Calculated properties

formula  symmetry  system  method  result
GaSb  -  (11-20) film, about 8 Å thick  DFT (LDA)  lattice parameter a 7.022 angstrom; unit-cell parameter b 7.382 angstrom; nearest-neighbor distance averaged over all atoms 2.596 angstrom; geometric thickness (center to center of the outermost atoms) 6.869 angstrom
MgCo3O4  P2/m  Al substituting for Co (site 1 of 2), 1 in 12  DFT (PBEsol)  lattice parameter a 3.000 angstrom; unit-cell parameter b 2.908 angstrom; cell parameter along the c axis 8.248 angstrom; average bond length at the dopant site (6 nearest neighbors) 1.926 angstrom; change in cell volume per atom 0.271 %
Zn3S2Se  R3  -  DFT (PBEsol)  lattice parameter a 6.659 angstrom; cell parameter along the c axis 18.94 angstrom; mass density 4.647 g/cc; nearest-neighbor distance averaged over all atoms 2.337 angstrom; average distance from Se to its 4 nearest neighbors 2.417 angstrom
W₄As₃Te₂I₃  #6  -  PBE+D3(BJ)  lattice parameter a 6.026 angstrom; unit-cell parameter b 3.440 angstrom; cell parameter along the c axis 13.27 angstrom; mass density 9.641 g/cc; nearest-neighbor distance averaged over all atoms 2.633 angstrom; conventional unit-cell parameter β 91.67 °